Task: estimate the HSE06 on r²SCAN geometries result for a Zn atom (bonded to 4 O; to 5 O without the defect; 2.36 Å from the defect) at interstitial H (charge -1; as a hydroxyl; nearest metals Ga at 2.2 Å, Ga at 2.2 Å, Zn at 2.4 Å, Ga at 2.9 Å and Ga at 3.1 Å) in amorphous oxide of Ga and Zn in the atomic ratio 2:1 (remark: such values missed their lab check; a learned potential made the glass; metals trap two of the electrons).
Answer: ⁶⁷Zn quadrupole coupling C_Q (eQV_zz/h) 23.4 MHz

Task: estimate the ωB97M-V/SMD//B3LYP-D4 result for the third transition state in the aqueous cleavage of the Si-Si bond of SiH(OSiH3)(SiH3)-SiH3 (a cluster model of silicon's native oxide) by F⁻ with NH4⁺ (3 further explicit waters, etchant at 1 mol/L, its parts already together, associative path; at this point: 2 H transfers).
Answer: charge of the central Si in Knizia's intrinsic atomic orbital scheme 1.27 e and IAO partial charge of the leaving silicon atom 0.02 e

Q: What does optB88-vdW//rev-vdW-DF2 give for Al(iPr-amd)I2 adsorbed on Al/Cu-terminated η2-CuAl(001) (axes b < c < a) (iPr-amd: N,N'-diisopropylacetamidinate) (remark: the same calculation in rev-vdW-DF2 missed its lab check; some starts fell apart, so it may be short-lived)?
A: The E_ads (negative if bound) is -2.16 eV and the E_f [Al(s)/CH4(g)/NH3(g)/HI(g)/H2(g) references] is 0.74 eV.

Task: estimate the r2SCAN result for an O atom (bonded to 3 In at 2.01 to 2.18 Å) in amorphous In-Ga-Zn oxide (In:Ga:Zn = 2:1:1) (defect-free, quenched sample 8) (remark: such values missed their lab check; a learned potential made the glass).
Answer: NQCC C_Q for ¹⁷O 4.30 MHz and η (EFG) 0.58

Q: What does DD-PBE0 on HSE06 geometries give for a nearest-neighbor Hf_Si–B_Si pair in beta-Si3N4 (P63/m, #176) (charge 0, spin 1/2, about Cs symmetry, nucleus: Si with 4 N at 1.69 to 1.76 Å, 1.76 Å from the atom with the most spin)?
A: The Voronoi atomic spin population ρ is 0.007 electrons.

Task: estimate the rev-vdW-DF2 result for the reaction Ru(PF3)5(g) + 15/2 CH3OH(g) → Ru(s) + 15/2 CO(g) + 5 PH3(g) + 15 HF(g) (remark: this method missed its lab check, putting depositions too far uphill).
Answer: ΔG at 400 °C with each gas at 1 bar -0.04 eV

Q: What does HSE06-D3(BJ)//r²SCAN+rVV10 give for the etch reaction BaF2(s) + C2H6(g) → BaF(C2H5)(g) + HF(g) of bulk BaF2 crystal (Fm-3m) (remark: only r2SCAN+rVV10 has a lab check's verdict)?
A: The ΔE_rxn per atom removed (overall reaction) is 6.86 eV.

Q: What does r2SCAN give for Ni on Mg's site in MgO (Fm-3m) (net spin 1 μB at charge +1 and 2 μB at charge 0) (remark: this method missed its lab check)?
A: The (+/0) level relative to the valence band maximum is 0.72 eV and the (+/0) level's depth below the conduction band minimum is 4.97 eV.

Task: estimate the HSE06 on r²SCAN geometries result for an O atom (bonded to 1 In and 3 Zn; 3.50 Å from the defect) at interstitial H (charge -1; as a hydroxyl; nearest metals Zn at 2.3 Å, Zn at 2.4 Å, Zn at 2.5 Å, In at 2.9 Å and Zn at 2.9 Å) in amorphous mixed oxide of indium, gallium and zinc in the atomic proportions 5:1:6 (remark: such values missed their lab check; a learned potential made the glass; it may ionize in a larger cell; metals trap two of the electrons, and in HSE06 such forms are almost never as stable as charge +1; includes a lasting rearrangement of the glass).
Answer: NQCC C_Q for ¹⁷O 3.46 MHz

Task: estimate the ωB97M-V/C-PCM//B3LYP-D4 result for the aqueous cleavage of the Si-F bond of Si(OH)3-F by OH⁻ (4 further explicit waters, etchant at 1 mol/L, an alternative to the lowest path found, associative path) (remark: this method missed its lab check).
Answer: activation free energy at 25 °C (largest rise from the reactants or any earlier minimum) 50.2 kJ mol⁻¹

Task: estimate the optB88-vdW//rev-vdW-DF2 result for surface AlH(CH3)2 splitting into AlH(CH3) and CH3, all adsorbed, on Al/Rh-terminated RhAl(110) precovered with 3.0 PF3 per nm² (1.01 nm² cell) (remark: the same calculation in rev-vdW-DF2 missed its lab check on clean surfaces' barriers; the layer rearranges into a higher form than its reference, and a lower one may exist).
Answer: barrier height from the adsorbed reactant to the transition state 0.32 eV and E_TS relative to the gas-phase reactant -1.85 eV

Q: What does r²SCAN-D4//ωB97X-D3(BJ) give for dissociative ionization of isolated MoF5(hexamethyldisilazide) by electron impact, forming MoF5 plus a rearranged hexamethyldisilazide cation and 2 electrons (hmds: bis(trimethylsilyl)amido) (remark: not checked against measurements)?
A: The 0 K thermochemical limit for the reaction is 8.45 eV.

Task: estimate the HSE06 result for cation–anion codoped Pca2₁ ZrO2 (Y on 6.25% of cation sites, Cl on 3.12% of anion sites) (stress-free, one quasi-random Zr30Y2O62Cl2 cell, single domain, axis 1 the long one and 3 along the polarization as counted from fluorite) (remark: not checked against measurements).
Answer: d33 piezoelectric coefficient -3.1 pm/V, d31 piezoelectric coefficient -5.3 pm/V, d32 piezoelectric coefficient -3.2 pm/V, d15 piezoelectric coefficient -5.0 pm/V, d24 piezoelectric coefficient 6.9 pm/V and d33,f (clamped film, along c) -5.29 pm/V

Task: estimate the HSE06-D3//r²SCAN+rVV10 result for SiHCl3/h-BN (freestanding monolayer) (coverage 0.74 per nm², intact) (remark: not checked against measurements).
Answer: adsorption energy E_ads (negative = exothermic) -0.43 eV

Task: estimate the r2SCAN result for diffusion of the pair of substitutional Cl and a vacancy on Cu sites in bulk θ-CuAl2 (remark: not checked against measurements; the defect's lowest form includes an antisite, and might come apart; a path might leave an antisite behind).
Answer: migration barrier E_m 1.37 eV

Q: What does r²SCAN+rVV10 give for a zero-bias junction of w-Al0.86Sc0.14N(0001) with N-terminated VN(111) on both sides (8 cation planes thick, ordered alloy with zigzag chains of the rarer cation, rock-salt VN strained to fit the film, abrupt single-domain model, at the interface that the polarization points toward) (remark: not checked against measurements; an electrode reconstructed)?
A: The interface distance d from the film's terminal cations to the electrode's first atomic layer is 1.87 angstrom, the rumpling of the electrode's first atomic plane is 0.21 angstrom, the QTAIM charge per unit area on the closer half of the electrode is -6.72 e/nm², the average atoms-in-molecules (AIM) charge q(N) of the film's outermost nitrogen is -2.28 e and the furthest extent of the film's nitrogen beyond its last cation layer towards the electrode is -0.50 angstrom.